Calculations on halite-structured AlN with a cation-site Ti occupancy of 2.08% and an anion-site C occupancy of 2.08% (stress-free, one quasi-random Al47TiCN47 cell) with r2SCAN+rVV10 yield an effective coordination number of Al of 6.0, a mean bond length of Al of 2.021 Å, an effective coordination number of Ti of 5.7, a mean bond length of Ti of 2.045 Å, an effective coordination number of N of 6.0 and a mean bond length of N of 2.022 Å.